{"compound": "Ag3Na3Sb2", "space_group": "#166", "system": "-1% uniaxial strain along [0001]", "method": "rev-vdW-DF2", "volume [Å³ per atom]": 26.0}
{"compound": "LiO3V", "space_group": "#8", "method": "r²SCAN", "volume [Å³ per atom]": 15.2}
{"compound": "AuCuTaZn", "space_group": "#216", "method": "WC", "volume [Å³ per atom]": 15.2}
{"compound": "GeHgRu3Si", "space_group": "#139", "method": "GGA-PBEsol", "volume [Å³ per atom]": 14.1}
{"compound": "AtHg", "space_group": "#216", "method": "HSE", "volume [Å³ per atom]": 49.8}
{"compound": "ScPtNiIn", "space_group": "I-4m2", "method": "optPBE-vdW", "volume [Å³ per atom]": 17.0}
{"compound": "AlAs3Ga3P", "space_group": "#156", "method": "HSE", "volume [Å³ per atom]": 22.3}
{"compound": "Mg2HgZn2Te5", "space_group": "R3m", "system": "at 0.5 GPa", "method": "DFT-LDA", "volume [Å³ per atom]": 30.9}
{"compound": "AsBaSb", "space_group": "#38", "system": "at 1.5 GPa", "method": "rMS-RPBEl", "volume [Å³ per atom]": 31.8}
{"compound": "Sb2SnZn", "space_group": "#122", "method": "GGA-PBEsol", "volume [Å³ per atom]": 31.0}
{"compound": "ordered Sn0.5Si0.125Ge0.375", "space_group": "#8", "method": "r²SCAN+rVV10", "volume [Å³ per atom]": 28.0}
{"compound": "MgLaIrGe2", "space_group": "I-4m2", "method": "r²SCAN+SOC", "volume [Å³ per atom]": 19.7}
{"compound": "Ba2CaPbS4", "space_group": "P2/m", "method": "GGA-PBEsol", "volume [Å³ per atom]": 27.8}
{"compound": "chalcopyrite GeMgSb2", "system": "at 1.5 GPa", "method": "LDA+SOC", "volume [Å³ per atom]": 29.3}
{"compound": "Ca2F6Hg", "space_group": "#71", "system": "+1.2% biaxial strain in the (001) plane", "method": "PET-MAD-S 1.6 (machine-learned potential)", "volume [Å³ per atom]": 13.9}
{"compound": "Mg2ZnZr2", "space_group": "#139", "method": "rMS-RPBEl", "volume [Å³ per atom]": 20.9}
{"compound": "GeO6SiSn", "space_group": "#149", "method": "SOGGA11", "volume [Å³ per atom]": 9.8}
{"compound": "Ba2BrN2", "space_group": "#15", "system": "-2.4% uniaxial strain along [100]", "method": "r²SCAN", "volume [Å³ per atom]": 24.9}
{"compound": "F4Tl2V", "space_group": "#139", "method": "MACE-MPA-0 (machine-learned potential)", "remark": "doubtful: it relaxed to a cell whose proportions differ from the given one's by over 8%", "volume [Å³ per atom]": 18.5}
{"compound": "MgHgO2", "space_group": "R-3m", "method": "rev-vdW-DF2", "volume [Å³ per atom]": 13.6}
{"compound": "Hg2MgSe5Zn2", "space_group": "#44", "method": "PET-OMAD-S (machine-learned potential)", "volume [Å³ per atom]": 25.6}
{"compound": "CrCuGa2Rh4", "space_group": "#123", "method": "HSE", "volume [Å³ per atom]": 13.3}
{"compound": "As4GeHg2Si", "space_group": "#82", "method": "r²SCAN+rVV10+SOC", "volume [Å³ per atom]": 24.2}
{"compound": "Ti3Au2NiInAl2", "space_group": "Amm2", "method": "HSE", "volume [Å³ per atom]": 16.1}